Calculated properties

| crystal | symmetry | case | functional | remark | result | experimental value |
|---|---|---|---|---|---|---|
| Sc2ZnGeO6 | P-6m2 | - | RPBE | - | hole mass (harmonic mean over directions) 1.011 m_e | - |
| NaCoZr2Cl11 | C2/m | - | PBE+U | doubtful | hole mass (harmonic mean over directions) 1.903 m_e | - |
| ZrTeO4 | Cmmm | - | DFT-PBEsol | - | hole mass (harmonic mean over directions) 2.607 m_e; shear modulus (Hill average) 70.84 GPa; Young's modulus (Hill average) 187.8 GPa | - |
| SnPbZrTiO6 | Imm2 | +1.2% equibiaxial strain in (001) | DFT-PBEsol | - | hole mass (harmonic mean over directions) 0.570 m_e; energy relative to the unstrained cell 2.141 meV/atom; mean in-plane stress, positive in tension 2.325 GPa | - |
| ordered Ca0.5Sr0.5SnO3 | P4/mmm | under 6 GPa | PW91 | doubtful | hole mass (harmonic mean over directions) 1.032 m_e | - |
| MoSeTe | P-6m2 | - | DFT (LDA) | doubtful | hole mass (harmonic mean over directions) 0.948 m_e | - |
| PbZrO3 | Amm2 | uniaxial strain ε = -2% along [010] | DFT-r2SCAN | - | hole mass (harmonic mean over directions) 0.619 m_e; energy relative to the unstrained cell 3.621 meV/atom; uniaxial stress, positive in tension -3.793 GPa | - |
| LiPt2S3 | R-3m | - | DFT-PBEsol | - | hole mass (harmonic mean over directions) 0.726 m_e; shear modulus (Hill average) 14.62 GPa; Young's modulus (Hill average) 39.93 GPa; elastic constant C11 115.0 GPa; elastic constant C12 44.85 GPa | - |
| Zn6SSe3Te2 | P3m1 | under 4.5 GPa | DFT-PBE | - | hole mass (harmonic mean over directions) 0.245 m_e | - |
| WMoSe3Te | - | sheet, +1.5% uniaxial strain in its plane, at right angles to a shortest lattice vector | DFT-PBE | - | hole mass (harmonic mean over directions) 0.554 m_e; energy relative to the unstrained cell 2.128 meV/atom; uniaxial stress, positive in tension 1.456 N/m | - |
| pyrochlore Bi2Sn2O7 | Fd-3m | - | DFT-r2SCAN | - | hole mass (harmonic mean over directions) 3.287 m_e | - |
| Hf3TiS5Se3 | P3m1 | - | rVV10 | doubtful: the gap is so narrow that the bands may be inverted | hole mass (harmonic mean over directions) 0.168 m_e | - |
| monoclinic WO3 | P21/c | - | DFT (LDA) | - | hole mass (harmonic mean over directions) 1.959 m_e | - |
| In3Ga5Se6S2 | P3m1 | +2% biaxial strain in the (0001) plane | r2SCAN+D3(BJ) | - | hole mass (harmonic mean over directions) 0.292 m_e; energy relative to the unstrained cell 6.632 meV/atom; mean in-plane stress, positive in tension 2.066 GPa | - |
| NaLaZr2O6 | Pmma | +2.4% biaxial strain in the (010) plane | DFT-r2SCAN | doubtful | hole mass (harmonic mean over directions) 6.710 m_e | - |
| Pb2SSe | - | sheet, +2% biaxial strain in its plane | DFT-PBEsol | doubtful | hole mass (harmonic mean over directions) 0.211 m_e | - |
| Sb2Te3 | Pnma | uniaxial strain ε = -2.4% along [001] | optB88-vdW | doubtful: the gap is so narrow that the bands may be inverted | hole mass (harmonic mean over directions) 0.610 m_e | unstrained Sb2Te3 (trigonal, R-3m): hole mass 0.34 m_e (density-of-states) |
| SnSi11 | R3 | - | DFT (LDA) | doubtful: the gap is so narrow that the bands may be inverted | hole mass (harmonic mean over directions) 0.248 m_e | - |
| ZrSnHf2Si4O16 | Immm | -2.4% equibiaxial strain in (001) | DFT-PBE | - | hole mass (harmonic mean over directions) 1.619 m_e; energy relative to the unstrained cell 16.22 meV/atom; mean in-plane stress, positive in tension -10.78 GPa | - |
| SrYGaO4 | I4mm | under 8 GPa | DFT-PBE | - | hole mass (harmonic mean over directions) 1.892 m_e | - |
| LiAgCl2 | R-3m | uniaxial strain ∥ [0001]: -3%, transverse dimensions constant | DFT-PBE | - | hole mass (harmonic mean over directions) 1.045 m_e; energy relative to the unstrained cell 4.265 meV/atom; uniaxial stress, positive in tension -1.844 GPa | - |
| ScZnAlO4 | R3m | - | DFT-PBE | doubtful | hole mass (harmonic mean over directions) 1.998 m_e | - |
| ordered In0.5Al0.5As0.25Sb0.75 | Pmm2 | -1.6% equibiaxial strain in (100) | DFT-PBEsol | - | hole mass (harmonic mean over directions) 0.097 m_e; energy relative to the unstrained cell 4.837 meV/atom; mean in-plane stress, positive in tension -1.612 GPa | - |
| ordered Na0.5Li0.5NbO3 | R3 | uniaxial strain ε = -2.4% along [0001] | GLLB-SC | - | hole mass (harmonic mean over directions) 3.440 m_e | - |